Simulation summary

collision theory for hard spheres 5 Å across predicts that the gas-phase insertion Pt(CH3)2(cod) + SiH2 → Pt(SiH2CH3)(CH3)(cod) (cod: 1,5-cyclooctadiene) (remark: not checked against measurements; no saddle was found, and the real rate may be far lower; may be far slower at low pressure) has a log10 of an upper bound on the rate constant in cm³ molecule⁻¹ s⁻¹ (100 °C, high-pressure limit) of -9.4, a log10 of an upper bound on the rate constant in cm³ molecule⁻¹ s⁻¹ (200 °C, high-pressure limit) of -9.3, a log10 of an upper bound on the rate constant in cm³ molecule⁻¹ s⁻¹ (300 °C, high-pressure limit) of -9.3 and a log10 of an upper bound on the rate constant in cm³ molecule⁻¹ s⁻¹ (400 °C, high-pressure limit) of -9.2.
collision theory for hard spheres 5 Å across gives the abstraction GeH₄(g) + OH(g) → GeH₃(g) + H₂O(g) (remark: not checked against measurements; no saddle was found, and the real rate may be far lower) a log10 of an upper bound on the rate constant in cm³ molecule⁻¹ s⁻¹ (100 °C, high-pressure limit) of -9.2, a log10 of an upper bound on the rate constant in cm³ molecule⁻¹ s⁻¹ (200 °C, high-pressure limit) of -9.2, a log10 of an upper bound on the rate constant in cm³ molecule⁻¹ s⁻¹ (300 °C, high-pressure limit) of -9.1 and a log10 of an upper bound on the rate constant in cm³ molecule⁻¹ s⁻¹ (400 °C, high-pressure limit) of -9.1.
collision-limit rate theory on PBE0-D3(BJ)//ωB97X-D3(BJ) gives the gas-phase reaction Al(CH3CH(CH3)O)(CH3)2 + Si(NH2)(OSiH3)3 → Al(NHSi(OSiH3)3)(CH3)2 + CH3CH(CH3)OH (second reactant: a molecular model of an amino group on oxide; surface modeled: silicon oxynitride) (remark: not checked against measurements; no saddle was found, and the real rate may be far lower; the pair has a much lower bound form, so the molecule may stay on the site instead; the new group bends back onto the metal, which a surface may not allow) a log10 of an upper bound on the rate constant in cm³ molecule⁻¹ s⁻¹ (100 °C, high-pressure limit) of -15.0, a log10 of an upper bound on the rate constant in cm³ molecule⁻¹ s⁻¹ (200 °C, high-pressure limit) of -14.2, a log10 of an upper bound on the rate constant in cm³ molecule⁻¹ s⁻¹ (300 °C, high-pressure limit) of -13.6 and a log10 of an upper bound on the rate constant in cm³ molecule⁻¹ s⁻¹ (400 °C, high-pressure limit) of -13.2.
collision-limit rate theory on PBE0-D3(BJ)//ωB97X-D3(BJ) predicts that the protolytic cleavage of a ligand from Al(CH₃)₂Cl by HN(CH₃)₂ yielding Al(N(CH₃)₂)(CH₃)₂ and HCl in the gas phase (remark: the same calculation in ωB97M-V missed its lab check on rates; no saddle was found, and the real rate may be far lower; the pair may be trapped as a complex) has a log10 of an upper bound on the rate constant in cm³ molecule⁻¹ s⁻¹ (100 °C, high-pressure limit) of -21.8, a log10 of an upper bound on the rate constant in cm³ molecule⁻¹ s⁻¹ (200 °C, high-pressure limit) of -19.5, a log10 of an upper bound on the rate constant in cm³ molecule⁻¹ s⁻¹ (300 °C, high-pressure limit) of -18.0 and a log10 of an upper bound on the rate constant in cm³ molecule⁻¹ s⁻¹ (400 °C, high-pressure limit) of -16.9.
collision-limit rate theory on r2SCAN-D4//ωB97X-D3(BJ) gives the reaction ScBr₃(g) + SiH₃N(CH₃)₂(g) → Sc(N(CH₃)₂)Br₂(g) + SiH₃Br(g) (ligand exchange) (remark: not checked against measurements; no saddle was found, and the real rate may be far lower; the pair may be trapped as a complex) a log10 of an upper bound on the rate constant in cm³ molecule⁻¹ s⁻¹ (100 °C, high-pressure limit) of -15.1, a log10 of an upper bound on the rate constant in cm³ molecule⁻¹ s⁻¹ (200 °C, high-pressure limit) of -14.0, a log10 of an upper bound on the rate constant in cm³ molecule⁻¹ s⁻¹ (300 °C, high-pressure limit) of -13.2 and a log10 of an upper bound on the rate constant in cm³ molecule⁻¹ s⁻¹ (400 °C, high-pressure limit) of -12.7.
collision-limit rate theory on CCSD(T)//ωB97X-D3(BJ) predicts that the ligand redistribution AlF₃(g) + AlCl₃(g) → AlClF₂(g) + AlCl₂F(g) (remark: not checked against measurements; no saddle was found, and the real rate may be far lower; the pair may be trapped as a complex) has a log10 of an upper bound on the rate constant in cm³ molecule⁻¹ s⁻¹ (100 °C, high-pressure limit) of -9.6, a log10 of an upper bound on the rate constant in cm³ molecule⁻¹ s⁻¹ (200 °C, high-pressure limit) of -9.5, a log10 of an upper bound on the rate constant in cm³ molecule⁻¹ s⁻¹ (300 °C, high-pressure limit) of -9.5 and a log10 of an upper bound on the rate constant in cm³ molecule⁻¹ s⁻¹ (400 °C, high-pressure limit) of -9.4.
collision theory for hard spheres 5 Å across predicts that the gas-phase reaction Mo(N(CH3)2)4 + HOSiH2OSiH2OH → Mo(OSiH2OSiH2OH)(N(CH3)2)3 + HN(CH3)2 (second reactant: a molecular model of a pair of neighbouring silanols; surface modeled: silica) (remark: not checked against measurements; no saddle was found, and the real rate may be far lower; a proton relay through the neighboring OH wasn't searched, and can be far lower; a second search found a slower path, over a saddle) has a log10 of an upper bound on the rate constant in cm³ molecule⁻¹ s⁻¹ (100 °C, high-pressure limit) of -9.6, a log10 of an upper bound on the rate constant in cm³ molecule⁻¹ s⁻¹ (200 °C, high-pressure limit) of -9.6, a log10 of an upper bound on the rate constant in cm³ molecule⁻¹ s⁻¹ (300 °C, high-pressure limit) of -9.5 and a log10 of an upper bound on the rate constant in cm³ molecule⁻¹ s⁻¹ (400 °C, high-pressure limit) of -9.5.
collision-limit rate theory on PW6B95-D3(BJ)//ωB97X-D3(BJ) predicts that the gas-phase ligand exchange Cu(Me-amd) + Zn(C2H5)2 → Cu(C2H5) + Zn(Me-amd)(C2H5) (Me-amd: N,N'-dimethylacetamidinate) (remark: not checked against measurements; no saddle was found, and the real rate may be far lower; the pair may be trapped as a complex) has a log10 of an upper bound on the rate constant in cm³ molecule⁻¹ s⁻¹ (100 °C, high-pressure limit) of -9.6, a log10 of an upper bound on the rate constant in cm³ molecule⁻¹ s⁻¹ (200 °C, high-pressure limit) of -9.5, a log10 of an upper bound on the rate constant in cm³ molecule⁻¹ s⁻¹ (300 °C, high-pressure limit) of -9.5 and a log10 of an upper bound on the rate constant in cm³ molecule⁻¹ s⁻¹ (400 °C, high-pressure limit) of -9.4.
collision-limit rate theory on r2SCAN-D4//ωB97X-D3(BJ) predicts that the ligand redistribution ScBr₃(g) + AlH₃(g) → ScHBr₂(g) + AlH₂Br(g) (remark: not checked against measurements; no saddle was found, and the real rate may be far lower; the pair may be trapped as a complex) has a log10 of an upper bound on the rate constant in cm³ molecule⁻¹ s⁻¹ (100 °C, high-pressure limit) of -17.1, a log10 of an upper bound on the rate constant in cm³ molecule⁻¹ s⁻¹ (200 °C, high-pressure limit) of -15.0, a log10 of an upper bound on the rate constant in cm³ molecule⁻¹ s⁻¹ (300 °C, high-pressure limit) of -13.7 and a log10 of an upper bound on the rate constant in cm³ molecule⁻¹ s⁻¹ (400 °C, high-pressure limit) of -12.7.
collision-limit rate theory on PBE0-D3(BJ)//ωB97X-D3(BJ) gives the gas-phase insertion ZrCl4 + SiCl2 → Zr(SiCl3)Cl3 (remark: the same calculation in ωB97M-V missed its lab check on rates; no saddle was found, and the real rate may be far lower; may be far slower at low pressure; the bond is only partly broken in the product) a log10 of an upper bound on the rate constant in cm³ molecule⁻¹ s⁻¹ (100 °C, high-pressure limit) of -9.6, a log10 of an upper bound on the rate constant in cm³ molecule⁻¹ s⁻¹ (200 °C, high-pressure limit) of -9.5, a log10 of an upper bound on the rate constant in cm³ molecule⁻¹ s⁻¹ (300 °C, high-pressure limit) of -9.7 and a log10 of an upper bound on the rate constant in cm³ molecule⁻¹ s⁻¹ (400 °C, high-pressure limit) of -10.0.
collision-limit rate theory on ωB97M-V//ωB97X-D3(BJ) gives the ligand redistribution NiCl₂(g) + BH₃(g) → NiHCl(g) + BH₂Cl(g) (remark: not checked against measurements; no saddle was found, and the real rate may be far lower; the pair may be trapped as a complex) a log10 of an upper bound on the rate constant in cm³ molecule⁻¹ s⁻¹ (100 °C, high-pressure limit) of -13.8, a log10 of an upper bound on the rate constant in cm³ molecule⁻¹ s⁻¹ (200 °C, high-pressure limit) of -12.4, a log10 of an upper bound on the rate constant in cm³ molecule⁻¹ s⁻¹ (300 °C, high-pressure limit) of -11.5 and a log10 of an upper bound on the rate constant in cm³ molecule⁻¹ s⁻¹ (400 °C, high-pressure limit) of -10.9.
collision-limit rate theory on ωB97M-V//ωB97X-D3(BJ) predicts that the protolytic cleavage of a ligand from AlCl₃ by CH₃CH(CH₃)OH yielding Al(CH₃CH(CH₃)O)Cl₂ and HCl in the gas phase (remark: this method missed its lab check on rates; no saddle was found, and the real rate may be far lower; the pair may be trapped as a complex) has a log10 of an upper bound on the rate constant in cm³ molecule⁻¹ s⁻¹ (100 °C, high-pressure limit) of -12.3, a log10 of an upper bound on the rate constant in cm³ molecule⁻¹ s⁻¹ (200 °C, high-pressure limit) of -12.0, a log10 of an upper bound on the rate constant in cm³ molecule⁻¹ s⁻¹ (300 °C, high-pressure limit) of -11.9 and a log10 of an upper bound on the rate constant in cm³ molecule⁻¹ s⁻¹ (400 °C, high-pressure limit) of -11.7.